Formula; Space group; Method; Mean atomic volume [Å³/atom]
Sc₂ZrInO; P4/mmm; DFT (LDA); 17